Calculated properties

CsK2ScP2O8 (P-3m1), Sr substituting for K, 1 in 4 | DD-r²SCANH | theoretical widest gap near the Fermi level: 5.925 eV | largest spin moment on one atom: 0.633 μB
fluorite-type RaF2(111) surface, 11.0 Å thick film | mBEEF (remark: doubtful: it includes the strain energy of another functional's geometry) | surface energy: 0.31 J/m²
beta-NiC2O4, platinum at the nickel position, 1 out of 4 | MS1 (remark: not the ground state) | theoretical widest gap near the Fermi level: 0.718 eV | theoretical gap between filled and empty levels: 0.718 eV
Hf2VS4Te2 (C2/m) | rev-vdW-DF2 | volume: 24.3 Å³ per atom
Cu3N (Pm-3m), gallium at the copper position, 1 out of 24 | HSE06 (remark: doubtful: it includes the strain energy of another functional's geometry) | substitution energy: 1.42 eV
Sc6CuTe2 (P-62m) | HSE06 | density of states within about 0.4 eV of the Fermi level: 0.716 states/eV per atom
Ta2TiSiC4 (P3m1), bismuth at the tantalum position (site 1 of 2), 1 out of 8 | r²SCAN+SOC | density of states within about 0.4 eV of the Fermi level: 0.328 states/eV per atom
ScTeSe4 (C2/m), 2D sheet, thickness of 3 layers | HSE12s+SOC (remark: doubtful: the cells may differ in a second way, such as a distortion that only some of them made, so their differences needn't come from the stated change) | density of states within about 0.2 eV of the Fermi level: 0.233 states/eV per atom
Sc2BiSbO8 (Cmmm) | PBEsol | bulk modulus: 171 GPa
Hf2Co3Si4(001) surface (P2_1/c), 4.8 Å thick film | r2SCAN | mean distance to the nearest neighbour: 2.318 Å | distance between the film's outermost nuclei: 4.071 Å | shortest distance between two atoms: 2.180 Å
CoAuCu4Sn6 (P-3m1) | HSE06 (remark: doubtful: it includes the strain energy of another functional's geometry) | formation energy: 0.02 eV per atom
SrPd3CuAg (P63/mmc) | MACE-MPA-0 (machine-learned potential) | bulk modulus: 86 GPa
Ba2CuZn3Sn4 (P-4m2), neutral Zn vacancy (4-fold site), 30-atom cell | r2SCAN | density of states within about 0.4 eV of the Fermi level: 0.358 states/eV per atom
Hf2N (Pnnm) | r2SCAN | density of states within about 0.2 eV of the Fermi level: 0.387 states/eV per atom
Sc7AlN8 (R-3m) | r²SCAN+D3(BJ) | formation energy: -2.15 eV per atom
Pt3PdS8 (R-3m), sheet, 2 layers | HLE17 | theoretical smallest direct gap: 1.176 eV
AgIn2Te3I (Cm), (010) surface, 4.4 Å film | HSE06 | theoretical band gap: 1.99 eV
TaW3S7Te (P1), I substituting for S (site 3 of 7), 1 in 14 | rVV10 | substitution energy: 0.81 eV
TiO2 (P63/mmc) | PBEsol | formation energy: -3.04 eV per atom [expt.: TiO2 (phase not stated): formation enthalpy -944 kJ/mol (298 K)]
RhSn4(110) surface (Ccce), 11.1 Å thick film | MS-PBEl | density of states within about 0.2 eV of the Fermi level: 0.399 states/eV per atom
KNa2Au3C6 (C2/m) | HSE06 (remark: doubtful: it includes the strain energy of another functional's geometry) | energy of mixing from NaAuC2 and KAuC2 in the P4/mmm structure: 15.21 meV/atom
Zr2TaFe, slab cut parallel to the (110) plane, thickness ≈ 9 Å | HSEsol | theoretical band gap: 0.00 eV
andalusite (Al2SiO5), copper at the silicon position, 1 out of 4 | HSE06 | theoretical widest gap near the Fermi level: 3.948 eV | theoretical gap between filled and empty levels: 1.778 eV | net spin moment of the cell: 3 μB | largest spin moment on one atom: 1.158 μB [expt.: undoped Al2SiO5 (andalusite, Pnnm): band gap 9.2 eV (300 K, normal-incidence specular reflectance)]
Hf5Zn(010) surface (Cmmm), 12.9 Å thick film | EV93 | density of states within about 0.2 eV of the Fermi level: 1.339 states/eV per atom